Relaxed structures from a DFT study of interstitial Cu at the Te core of the 30° Shockley partial in CdTe (F-43m)

They can include metastable forms and reference structures, such as a clean host or a free molecule. Learned potentials proposed many of the starting structures, and made any amorphous part.

The defect in the dipole's cell (Cd288CuTe288), relaxed in r2SCAN:
577
Lattice="24.8616 -22.7179 1.0841 23.4425 22.7179 -1.3517 0 0 18.5481" pbc="T T T"
Cd 33.175 11.867 -0.66
Cd 17.092 11.762 -0.555
Te 17.127 14.62 -0.552
Te 27.883 7.088 -0.456
Cd 22.487 8 -0.452
Cd 30.539 8.06 -0.528
Te 22.476 10.842 -0.49
Te 30.516 10.888 -0.548
Cd 25.152 11.799 -0.488
Te 25.174 14.639 -0.461
Cd 19.818 15.553 -0.472
Cd 27.848 15.61 -0.501
Cd 27.957 4.256 -0.361
Te 19.883 18.403 -0.389
Te 27.898 18.445 -0.414
Cd 22.576 19.369 -0.369
Te 30.878 -0.506 -0.131
Cd 17.569 0.457 -0.054
Cd 25.527 0.468 -0.139
Cd 33.491 0.516 -0.127
Te 20.373 -4.266 0.143
Cd 23.034 -3.317 0.067
Cd 31.106 -3.345 0.107
Te 36.624 -4.208 0.205
Cd 36.603 -7.09 0.32
Te 17.778 -8.056 0.359
Cd 15.077 -3.379 0.422
Cd 12.415 -7.115 0.626
Cd 39.334 -3.386 0.607
Te 9.732 -8.031 0.742
Te 12.411 -4.297 0.741
Cd 7.13 -3.289 0.865
Te 39.594 -0.507 0.907
Te 47.59 -0.503 0.854
Cd 44.941 0.462 0.916
Te 7.232 -0.451 0.996
Cd 4.585 0.505 1.089
Cd 12.589 0.487 1.069
Te 4.855 3.335 1.319
Cd 7.561 4.274 1.34
Cd 39.951 4.374 1.324
Te 7.642 7.119 1.432
Te 39.926 7.177 1.411
Te 13.009 3.282 1.469
Cd 10.348 8.015 1.543
Cd 37.235 0.758 1.568
Te 37.249 3.515 1.637
Cd 34.533 8.127 1.63
Te 34.528 10.939 1.649
Cd 13.069 11.794 1.635
Te 15.737 6.988 1.72
Cd 15.755 4.111 1.758
Te 31.895 7.116 1.787
Cd 18.417 7.954 1.816
Te 18.434 10.811 1.769
Te 26.5 10.862 1.829
Cd 21.116 11.762 1.827
Cd 29.169 11.829 1.775
Te 21.153 14.612 1.846
Te 29.179 14.661 1.811
Te 21.262 3.289 1.927
Cd 31.935 4.294 1.869
Te 23.853 7.073 1.873
Cd 26.523 8.026 1.86
Cd 23.833 15.574 1.861
Te 23.895 18.416 1.944
Cd 26.576 19.397 1.914
Te 29.308 3.294 1.965
Cd 23.931 4.236 1.966
Cu 14.867 -0.683 2.227
Te 26.878 -0.492 2.188
Te 34.871 -0.502 2.204
Cd 21.541 0.466 2.184
Cd 29.527 0.468 2.173
Te 18.897 -0.503 2.267
Cd 24.393 -18.447 2.441
Te 24.389 -4.261 2.391
Te 32.496 -4.262 2.44
Cd 27.059 -3.325 2.375
Te 21.712 -19.427 2.516
Te 24.469 -15.611 2.53
Cd 27.153 -14.656 2.496
Te 27.176 -11.815 2.524
Cd 29.861 -10.88 2.534
Te 29.852 -8.033 2.493
Cd 24.461 -7.096 2.489
Cd 32.539 -7.121 2.547
Cd 35.189 -3.37 2.488
Cd 19.039 -3.335 2.47
Cd 19.175 -14.631 2.626
Te 35.239 -11.843 2.612
Cd 21.825 -10.866 2.575
Te 21.789 -8.037 2.557
Te 19.15 -11.813 2.676
Te 37.948 -8.054 2.653
Cd 16.443 -7.162 2.699
Te 16.413 -4.347 2.708
Cd 40.646 -7.158 2.848
Cd 13.77 -10.868 2.857
Te 13.758 -8.053 2.929
Te 40.702 -4.293 2.924
Cd 43.414 -3.373 3.016
Cd 8.406 -7.082 3.074
Cd 11.124 -3.303 3.087
Te 8.441 -4.257 3.167
Te 43.594 -0.523 3.224
Cd 40.981 0.509 3.233
Te 11.188 -0.477 3.316
Cd 8.556 0.505 3.324
Te 3.263 -0.478 3.398
Cd 0.612 0.478 3.451
Te 41.181 3.314 3.627
Te 8.91 3.325 3.653
Cd 38.586 8.11 3.744
Cd 11.651 4.186 3.809
Te 11.688 7.047 3.864
Te 35.898 7.214 3.939
Cd 35.854 4.417 3.969
Cd 14.39 7.948 4.032
Te 14.405 10.818 3.963
Cd 33.172 11.859 3.978
Te 17.191 3.24 4.119
Te 19.803 7.051 4.143
Cd 30.538 8.057 4.108
Te 22.473 10.838 4.148
Te 30.513 10.883 4.089
Cd 17.089 11.757 4.082
Cd 25.149 11.795 4.149
Te 17.125 14.615 4.085
Cd 27.844 15.604 4.137
Te 33.283 3.321 4.195
Cd 19.865 4.207 4.228
Te 27.881 7.086 4.18
Cd 22.482 7.996 4.186
Te 25.17 14.634 4.176
Cd 19.816 15.55 4.165
Te 19.882 18.401 4.248
Te 27.892 18.438 4.221
Te 25.301 3.295 4.295
Cd 27.955 4.255 4.275
Cd 22.574 19.367 4.27
Te 22.887 -0.488 4.511
Te 30.877 -0.505 4.507
Cd 25.536 0.469 4.498
Cd 33.491 0.516 4.511
Cd 17.577 0.453 4.604
Cd 28.394 -18.439 4.731
Te 28.424 -4.262 4.704
Cd 23.042 -3.318 4.709
Cd 31.103 -3.344 4.743
Te 14.99 -0.657 4.677
Te 25.704 -19.407 4.755
Cd 20.424 -18.443 4.842
Te 28.483 -15.598 4.812
Cd 31.178 -14.662 4.842
Cd 25.832 -10.874 4.842
Te 25.809 -8.036 4.811
Cd 28.487 -7.105 4.805
Te 20.386 -4.273 4.792
Te 36.622 -4.212 4.841
Te 20.47 -15.615 4.937
Cd 23.148 -14.654 4.853
Te 23.153 -11.82 4.891
Te 31.21 -11.813 4.856
Cd 33.908 -10.904 4.935
Te 33.915 -8.04 4.873
Cd 20.444 -7.1 4.881
Cd 17.809 -10.893 5.009
Te 17.787 -8.076 5.018
Cd 36.601 -7.095 4.956
Cd 15.082 -3.44 5.075
Te 15.12 -11.795 5.165
Cd 39.332 -3.388 5.244
Cd 12.41 -7.121 5.266
Te 9.728 -8.041 5.382
Te 12.402 -4.311 5.381
Cd 7.128 -3.302 5.502
Te 39.593 -0.509 5.544
Te 47.586 -0.506 5.496
Te 7.224 -0.467 5.626
Cd 44.938 0.461 5.554
Cd 4.588 0.506 5.725
Cd 12.529 0.377 5.756
Te 4.871 3.334 5.958
Cd 7.59 4.257 5.993
Cd 39.951 4.373 5.962
Te 13.037 3.203 6.107
Te 7.654 7.105 6.073
Te 39.926 7.176 6.05
Cd 37.236 0.758 6.205
Cd 10.374 7.965 6.212
Te 37.249 3.514 6.275
Cd 34.533 8.127 6.268
Te 34.528 10.938 6.288
Cd 13.064 11.789 6.27
Cd 15.762 4.088 6.421
Te 15.738 6.971 6.359
Te 31.895 7.117 6.425
Te 18.434 10.807 6.405
Cd 29.169 11.828 6.413
Te 29.178 14.658 6.448
Cd 31.935 4.295 6.506
Te 23.857 7.075 6.508
Cd 18.411 7.949 6.455
Cd 26.526 8.027 6.497
Te 26.501 10.862 6.466
Cd 21.114 11.761 6.465
Te 21.152 14.61 6.483
Cd 23.833 15.573 6.498
Te 21.266 3.293 6.563
Te 29.307 3.295 6.602
Cd 23.933 4.239 6.601
Te 23.898 18.416 6.581
Cd 26.58 19.395 6.551
Te 26.879 -0.49 6.83
Te 34.872 -0.502 6.841
Cd 21.551 0.471 6.822
Cd 29.527 0.47 6.812
Te 18.919 -0.496 6.914
Te 24.392 -4.26 7.035
Cd 27.06 -3.323 7.014
Cd 24.39 -18.447 7.079
Cd 27.149 -14.655 7.132
Te 29.85 -8.031 7.128
Cd 24.461 -7.094 7.129
Te 32.495 -4.259 7.075
Cd 35.189 -3.371 7.124
Cd 19.025 -3.322 7.1
Te 21.709 -19.428 7.152
Te 24.466 -15.612 7.166
Te 27.173 -11.814 7.159
Cd 21.825 -10.864 7.215
Cd 29.857 -10.878 7.168
Te 21.789 -8.035 7.201
Cd 32.537 -7.118 7.178
Cd 19.175 -14.633 7.268
Te 35.245 -11.882 7.256
Te 19.151 -11.816 7.324
Te 37.946 -8.058 7.289
Cd 16.44 -7.155 7.347
Te 16.416 -4.35 7.372
Cd 13.769 -10.861 7.497
Cd 40.644 -7.161 7.485
Te 13.756 -8.049 7.572
Te 40.7 -4.295 7.561
Cd 8.404 -7.082 7.713
Cd 43.413 -3.374 7.653
Cd 11.091 -3.215 7.686
Te 8.437 -4.264 7.803
Te 43.593 -0.524 7.863
Cd 8.657 0.434 7.912
Cd 40.98 0.508 7.87
Te 3.266 -0.48 8.035
Te 11.261 -0.468 8.071
Cd 0.615 0.477 8.088
Te 8.93 3.285 8.296
Te 41.181 3.313 8.264
Cd 38.586 8.114 8.382
Cd 11.699 4.035 8.473
Te 11.709 6.946 8.518
Cd 35.855 4.419 8.607
Te 35.899 7.216 8.577
Te 14.402 10.814 8.596
Cd 33.177 11.869 8.615
Cd 14.377 7.944 8.657
Cd 30.54 8.061 8.746
Te 30.517 10.888 8.726
Cd 17.087 11.755 8.716
Te 17.124 14.615 8.721
Te 17.201 3.22 8.768
Te 33.284 3.322 8.832
Te 19.812 7.051 8.776
Te 27.884 7.089 8.817
Cd 22.488 7.998 8.822
Te 22.478 10.842 8.784
Cd 25.153 11.799 8.786
Te 25.175 14.638 8.813
Cd 19.815 15.551 8.801
Cd 27.849 15.61 8.772
Te 25.303 3.298 8.931
Cd 19.856 4.203 8.861
Cd 27.957 4.258 8.912
Te 19.883 18.402 8.885
Te 27.901 18.445 8.859
Cd 22.576 19.367 8.906
Te 14.881 -0.583 8.968
Te 30.879 -0.503 9.145
Cd 25.535 0.472 9.14
Cd 33.492 0.517 9.148
Te 22.886 -0.484 9.155
Cd 17.46 0.37 9.221
Te 28.426 -4.261 9.342
Cd 23.036 -3.315 9.349
Te 25.705 -19.408 9.389
Cd 28.396 -18.441 9.36
Te 28.481 -15.599 9.445
Te 25.811 -8.036 9.449
Cd 28.489 -7.104 9.441
Te 20.378 -4.261 9.431
Cd 31.105 -3.342 9.38
Cd 20.424 -18.445 9.48
Cd 23.149 -14.655 9.491
Cd 31.173 -14.659 9.465
Te 23.155 -11.821 9.529
Te 31.209 -11.81 9.487
Cd 25.833 -10.874 9.479
Te 33.914 -8.033 9.504
Cd 20.441 -7.087 9.521
Te 36.623 -4.212 9.477
Te 20.471 -15.617 9.578
Cd 33.905 -10.895 9.553
Cd 36.602 -7.095 9.591
Cd 17.808 -10.884 9.653
Te 17.785 -8.067 9.667
Cd 15.054 -3.261 9.675
Te 15.121 -11.791 9.803
Cd 12.415 -7.074 9.901
Cd 39.333 -3.388 9.88
Te 9.739 -8.032 10.018
Te 12.4 -4.272 9.989
Cd 7.135 -3.283 10.133
Te 47.589 -0.505 10.134
Te 39.593 -0.509 10.182
Te 7.246 -0.449 10.243
Cd 44.94 0.46 10.192
Cd 4.604 0.503 10.354
Te 4.869 3.335 10.59
Cd 7.583 4.269 10.588
Cd 39.951 4.374 10.599
Te 7.649 7.116 10.696
Te 39.927 7.177 10.687
Cd 37.236 0.759 10.843
Te 13.118 3.178 10.843
Cd 10.365 7.994 10.786
Te 37.25 3.515 10.913
Cd 34.535 8.133 10.905
Te 34.531 10.945 10.925
Cd 13.069 11.792 10.903
Cd 15.776 4.177 11.025
Te 15.762 7.036 10.993
Te 18.445 10.831 11.042
Cd 29.173 11.834 11.049
Cd 31.936 4.298 11.143
Te 23.859 7.078 11.146
Te 31.897 7.12 11.062
Cd 18.444 7.977 11.085
Cd 26.528 8.031 11.134
Te 26.505 10.866 11.103
Cd 21.127 11.775 11.1
Te 21.159 14.622 11.12
Te 29.184 14.666 11.084
Cd 23.84 15.58 11.134
Cd 13.593 0.313 11.24
Te 21.267 3.298 11.199
Te 29.309 3.297 11.239
Cd 23.934 4.24 11.238
Te 23.903 18.422 11.218
Cd 26.585 19.401 11.185
Cd 29.529 0.472 11.45
Te 18.885 -0.491 11.534
Te 26.881 -0.489 11.469
Te 34.872 -0.501 11.478
Cd 21.523 0.475 11.45
Cd 24.392 -18.448 11.713
Te 24.393 -4.259 11.671
Te 32.497 -4.258 11.711
Cd 19.022 -3.314 11.746
Cd 27.061 -3.322 11.652
Te 21.711 -19.429 11.789
Te 24.468 -15.612 11.802
Cd 27.151 -14.655 11.766
Te 27.175 -11.814 11.796
Cd 29.859 -10.878 11.801
Te 21.792 -8.035 11.835
Te 29.852 -8.031 11.764
Cd 24.463 -7.094 11.766
Cd 32.538 -7.117 11.812
Cd 35.19 -3.37 11.761
Cd 19.176 -14.632 11.906
Te 35.244 -11.86 11.875
Cd 21.827 -10.863 11.852
Te 37.948 -8.055 11.925
Te 19.154 -11.815 11.963
Cd 16.426 -7.106 11.973
Te 16.384 -4.293 11.955
Cd 13.771 -10.851 12.131
Cd 40.646 -7.159 12.121
Te 13.754 -8.036 12.201
Te 40.702 -4.294 12.197
Cd 8.41 -7.074 12.341
Cd 43.414 -3.373 12.289
Cd 11.119 -3.272 12.331
Te 8.443 -4.25 12.438
Te 43.593 -0.523 12.5
Cd 40.981 0.509 12.506
Cd 8.569 0.558 12.54
Te 11.186 -0.457 12.592
Te 3.277 -0.474 12.668
Cd 0.623 0.477 12.724
Te 41.182 3.314 12.901
Te 8.938 3.362 12.918
Cd 38.587 8.117 13.018
Cd 11.699 4.211 13.059
Te 11.695 7.068 13.131
Cd 35.855 4.421 13.244
Te 35.9 7.218 13.214
Te 14.409 10.835 13.238
Cd 14.396 7.968 13.301
Cd 33.179 11.876 13.251
Te 17.215 3.286 13.392
Te 19.819 7.071 13.418
Cd 30.541 8.064 13.383
Te 22.482 10.851 13.422
Te 30.52 10.892 13.363
Cd 17.095 11.766 13.356
Cd 25.158 11.806 13.423
Te 17.129 14.624 13.359
Te 25.179 14.645 13.45
Cd 19.82 15.556 13.44
Cd 27.854 15.617 13.408
Te 33.285 3.324 13.469
Cd 19.889 4.229 13.505
Cd 27.957 4.259 13.55
Te 27.885 7.09 13.455
Cd 22.498 8.009 13.461
Te 19.885 18.406 13.523
Te 27.907 18.453 13.496
Cd 22.578 19.369 13.543
Te 25.303 3.298 13.569
Te 14.925 -0.507 13.771
Te 22.876 -0.484 13.78
Te 30.879 -0.503 13.782
Cd 17.543 0.487 13.841
Cd 25.528 0.471 13.773
Cd 33.493 0.518 13.785
Te 25.706 -19.407 14.025
Cd 28.395 -18.438 13.991
Te 28.428 -4.262 13.979
Cd 23.035 -3.314 13.982
Cd 31.106 -3.342 14.017
Cd 20.425 -18.446 14.116
Te 28.483 -15.597 14.081
Cd 23.151 -14.655 14.127
Cd 31.175 -14.656 14.096
Te 31.209 -11.808 14.122
Cd 25.836 -10.875 14.116
Te 25.814 -8.036 14.086
Te 33.915 -8.03 14.139
Cd 28.491 -7.104 14.079
Te 20.376 -4.265 14.064
Te 36.624 -4.21 14.114
Te 20.473 -15.618 14.214
Te 23.158 -11.821 14.165
Cd 33.905 -10.892 14.183
Cd 20.442 -7.092 14.154
Cd 36.603 -7.092 14.227
Cd 17.805 -10.869 14.282
Te 17.778 -8.05 14.283
Cd 15.039 -3.283 14.261
Te 15.122 -11.787 14.436
Cd 12.419 -7.087 14.535
Cd 39.334 -3.387 14.517
Te 12.403 -4.27 14.645
Te 9.739 -8.022 14.653
Cd 7.139 -3.276 14.763
Te 39.593 -0.508 14.818
Te 47.591 -0.503 14.768
Cd 44.942 0.461 14.828
Te 7.264 -0.436 14.88
Cd 12.536 0.425 15.005
Cd 4.611 0.503 14.991
Te 4.863 3.337 15.224
Cd 7.568 4.281 15.226
Cd 39.952 4.375 15.235
Te 7.644 7.126 15.337
Te 39.927 7.179 15.322
Te 13.012 3.244 15.41
Cd 10.348 8.026 15.437
Cd 37.236 0.76 15.479
Te 37.25 3.516 15.549
Cd 34.534 8.133 15.541
Cd 13.07 11.802 15.544
Te 15.738 6.987 15.633
Te 34.531 10.946 15.56
Cd 15.744 4.106 15.663
Te 31.897 7.12 15.698
Cd 18.416 7.956 15.724
Te 18.437 10.815 15.68
Te 26.505 10.867 15.741
Cd 21.118 11.765 15.737
Cd 29.173 11.835 15.686
Te 29.182 14.667 15.722
Te 21.271 3.294 15.842
Cd 31.935 4.297 15.78
Te 23.86 7.078 15.785
Cd 26.529 8.031 15.772
Te 21.156 14.615 15.757
Cd 23.837 15.577 15.771
Cd 26.583 19.4 15.823
Te 29.308 3.296 15.876
Cd 23.938 4.24 15.878
Te 23.902 18.42 15.856
Te 26.876 -0.49 16.102
Te 34.873 -0.501 16.115
Cd 21.531 0.468 16.084
Cd 29.525 0.47 16.086
Te 18.886 -0.492 16.157
Te 24.391 -4.26 16.304
Te 32.498 -4.259 16.349
Cd 27.06 -3.324 16.288
Te 21.712 -19.428 16.426
Cd 24.393 -18.448 16.35
Te 24.47 -15.612 16.439
Cd 27.153 -14.655 16.403
Te 27.177 -11.815 16.433
Cd 29.862 -10.879 16.44
Te 29.854 -8.032 16.402
Cd 24.463 -7.095 16.402
Cd 32.54 -7.118 16.449
Cd 35.191 -3.37 16.398
Cd 19.013 -3.323 16.372
Cd 19.176 -14.629 16.539
Te 35.239 -11.834 16.517
Cd 21.828 -10.864 16.487
Te 21.791 -8.036 16.469
Te 19.153 -11.811 16.589
Te 37.949 -8.047 16.563
Cd 16.43 -7.101 16.598
Te 16.368 -4.285 16.576
Cd 13.772 -10.855 16.767
Te 13.759 -8.038 16.836
Cd 40.648 -7.154 16.759
Te 40.702 -4.29 16.835
Cd 43.415 -3.371 16.926
Cd 8.408 -7.074 16.98
Cd 11.117 -3.296 16.994
Te 8.436 -4.246 17.077
Te 43.594 -0.521 17.136
Cd 40.981 0.51 17.143
Cd 8.541 0.529 17.224
Te 3.277 -0.475 17.302
Te 11.168 -0.468 17.284
Cd 0.622 0.478 17.359
Te 41.182 3.315 17.537
Te 8.897 3.345 17.56
Cd 11.632 4.223 17.685
Cd 38.587 8.114 17.653
Te 11.682 7.076 17.768
Te 35.899 7.216 17.849
Cd 35.854 4.419 17.88
Cd 14.391 7.961 17.936
Te 14.406 10.828 17.873
Te 17.196 3.25 18.029
Te 33.284 3.322 18.105
Cd 19.871 4.215 18.138
Te 19.807 7.057 18.053
Te 25.302 3.295 18.208
Te 14.965 -0.62 18.335
Te 22.874 -0.486 18.418
Cd 28.394 -18.438 18.632
Te 28.427 -4.264 18.615
Te 25.705 -19.406 18.663
Te 28.481 -15.597 18.721
Cd 31.172 -14.655 18.742
Te 25.813 -8.037 18.722
Cd 28.491 -7.107 18.716
Cd 20.426 -18.444 18.753
Te 20.472 -15.616 18.848
Cd 23.152 -14.655 18.764
Te 23.158 -11.822 18.801
Te 31.209 -11.807 18.764
Cd 25.836 -10.876 18.753
Cd 33.902 -10.885 18.833
Te 33.914 -8.025 18.781
Cd 20.442 -7.095 18.789
Cd 17.806 -10.876 18.912
Te 15.122 -11.79 19.072
